Calculated properties

r2SCAN meta-GGA run on Lu3AuO6 [P-1] finished: ΔHf = -2.98 eV/atom
r2SCAN+SOC run on Cu3SbTe4 [I-42m] (remark: doubtful: it includes the strain energy of another functional's geometry) finished: ΔHf = -0.09 eV/atom
HSE06 hybrid DFT run on Sc6Zn2CO [Fm-3m] finished: ΔHf = -1.05 eV/atom
PET-OMat-S (machine-learned potential) run on ZnPd3Cu4 [Im-3m] finished: ΔHf = -0.16 eV/atom
r2SCAN+rVV10 run on Pd2AgAs [Fm-3m] finished: ΔHf = -0.15 eV/atom
r2SCAN meta-GGA run on SnMoSe4 [Cm] (remark: doubtful: it includes the strain energy of another functional's geometry) finished: ΔHf = -0.30 eV/atom
DFT-LDA run on LaAgOSe [P4/nmm] finished: ΔHf = -2.15 eV/atom
DFT-LDA run on SrCu2SiS3Se [P1] (remark: doubtful: it includes the strain energy of another functional's geometry) finished: ΔHf = -0.94 eV/atom
LAK run on Cd2SnPbPSb3 [P1] (remark: doubtful: it includes the strain energy of another functional's geometry) finished: ΔHf = -0.07 eV/atom
GGA-PBEsol run on MgScTa [P3m1] finished: ΔHf = 0.18 eV/atom
r2SCAN meta-GGA run on HgSnAs2 [I-42d] finished: ΔHf = -0.05 eV/atom
revTPSS run on TiRhCuSn [F-43m] finished: ΔHf = -0.53 eV/atom
TM run on BaSrAuP [F-43m] finished: ΔHf = -0.84 eV/atom
WC run on Ga2AlB3N2Sb4 [Cm] (remark: doubtful: it includes the strain energy of another functional's geometry) finished: ΔHf = 0.05 eV/atom
HSE06 hybrid DFT run on Pt6ZnSb [Fm-3m] finished: ΔHf = -0.42 eV/atom
LDA+SOC run on HfV3B8 [P6/mmm] (remark: doubtful: it includes the strain energy of another functional's geometry) finished: ΔHf = -0.85 eV/atom
r2SCAN meta-GGA run on CdHgSTe [Cm] finished: ΔHf = -0.41 eV/atom
DFT-LDA run on SnTi2Se6 [R-3] (remark: doubtful: it includes the strain energy of another functional's geometry) finished: ΔHf = -0.79 eV/atom
RPA@r2SCAN run on Li3Ti3Ir3Sn2Si [Imm2] finished: ΔHf = -0.76 eV/atom
WC run on CdGa2Se3Te [P1] (remark: doubtful: it includes the strain energy of another functional's geometry) finished: ΔHf = -0.50 eV/atom
DFT-LDA run on CaCd2ZnSe4 [R3m] finished: ΔHf = -0.83 eV/atom
GGA-PBEsol run on Sc3PtGa2Al3 [P-62m] finished: ΔHf = -0.88 eV/atom
HSE06 hybrid DFT run on InAl3P3As [P3m1] finished: ΔHf = -0.58 eV/atom
GGA-PBEsol run on Mg6Pd2Cu [P-3m1] finished: ΔHf = -0.33 eV/atom